Simulation summary

Compound  Space group  Case  Method  Remark  Result  experiment
Cu2YMg(110) slab  Fm-3m  t_film = 9.3 Å  MGGAC  -  work function φ 3.1 eV  -
La2SnSe  -  (010) film, about 12 Å thick (on the ordered crystal's own axes), with Y for the outermost La  MGGAC  -  work function φ 3.0 eV  -
Cd4Se3Te  P-4m2  neutral Te vacancy (V_Te), supercell size: 32 atoms  r²SCAN  doubtful  calculated largest energy gap near the Fermi level 1.261 eV; calculated HOMO-LUMO gap 1.261 eV  -
V3Cr5  Im-3m  neutral V-on-Cr antisite (next to 2 Cr and 6 V), 32-atom cell  r2SCAN+rVV10  -  density of states within about 0.4 eV of the Fermi energy 0.807 states/eV per atom  -
Ag2GeSTe2  Cmc2_1  -  HSE  -  calculated bandgap energy 0.7 eV  -
CaNiSi3  I4mm  (100) surface, 8.1 Å film  PET-OMat-S (machine-learned potential)  -  surface energy σ 0.9 J m-2  -
CuTiHf(101) slab  P4/mmm  t_film = 11.7 Å  LDA  -  work function φ 3.1 eV  -
HP2-SiS2  P21/c  Ru substituting for Si (site 1 of 3), 1 in 12  HSE  -  ΔE_sub 2.3 eV  -
half-Heusler PtTiGe  F-43m  Mg-on-Ge substitution (Mg_Ge), 1 out of 8  HSE  -  calculated largest energy gap near the Fermi level 0.725 eV; calculated HOMO-LUMO gap 0.000 eV; total spin moment ms of the cell 2 Bohr magnetons; max. atomic spin moment ms 0.670 Bohr magnetons  -
IrLaGe2Si  I4mm  neutral antisite Ge on the Si sublattice (Ge_Si), supercell size: 25 atoms  r²SCAN  -  density of states within about 0.4 eV of the Fermi energy 0.301 states/eV per atom  -
Si2S3Se  Cm  O-on-S substitution (O_S) (site 1 of 3), doped with 16.7% oxygen  HSE12s+SOC  -  calculated largest energy gap near the Fermi level 3.997 eV; calculated HOMO-LUMO gap 3.997 eV  -
AuMoZr2  P4/mmm  -  HSEsol  -  density of states within about 0.4 eV of the Fermi energy 0.624 states/eV per atom  -
NaRbSe  P4/nmm  -  PET-OMAD-S (machine-learned potential)  -  C44 10.55 GPa; Poisson's ratio (Hill) 0.269; speed of sound (longitudinal, polycrystalline) 3.207 km/s; vt (polycrystal) 1.804 km/s; elastic Debye temperature θD 191.4 K  -
Ir3MnNb2  P2/m  -  PBEsol+DMFT  -  largest long-lived d-shell local moment in the paramagnetic state 1.907 Bohr magnetons; largest instantaneous d-shell magnetic moment 2.711 Bohr magnetons; mass enhancement m*/m 2.772  -
Pb2MgS2Se  P3m1  -  HSE  -  lattice parameter a 4.079 angstrom; lattice constant c 10.19 angstrom  -
Cd3Zr  Pm-3m  -  SevenNet-0 (machine-learned potential)  -  formation energy from the elements -0.1 eV atom⁻¹  -
Hf2Ti2CrN4  Cm  -  HSE  -  calculated bandgap energy 0.0 eV  -
CrMn2GeS6  R3  neutral Mn vacancy (V_Mn) (site 1 of 2), vs. pure elements, 30 atoms/cell  MACE-MPA-0 (machine-learned potential)  -  formation enthalpy 1.7 eV  -
AlInMg3N4  Cc  neutral N vacancy (V_N) (next to 1 Al, 1 In and 4 Mg), supercell size: 36 atoms  HSE  -  calculated largest energy gap near the Fermi level 2.385 eV; calculated HOMO-LUMO gap 0.000 eV  -
Rh14SiGe  Fmm2  -  GFN1-xTB (tight binding)  -  average volume per atom 14 Å³/atom  -
LaRhPdSbAs  P4/nmm  (100) surface, 17.9 Å film  HSE12  -  density of states within about 0.2 eV of the Fermi energy 0.362 states/eV per atom  -
Al  P4_132  substitutional Ge (Ge_Al) (site 1 of 2), 1 out of 40  optB86b-vdW  doubtful  density of states within about 0.4 eV of the Fermi energy 0.387 states/eV per atom  -
wurtzite-stannite SnZnCu2S4  -  Pb-on-Sn substitution (Pb_Sn), 1 out of 4  PET-OMat-S (machine-learned potential)  -  ΔE_sub 0.8 eV  -
HfS3  P2_1/m  Ag-on-S substitution (Ag_S) (site 2 of 3), 1 out of 24  HSE  -  calculated largest energy gap near the Fermi level 1.405 eV; calculated HOMO-LUMO gap 0.000 eV  undoped HfS3 (ZrSe3 type, P21/m): optical gap 1.95 eV (diffuse reflectance spectroscopy)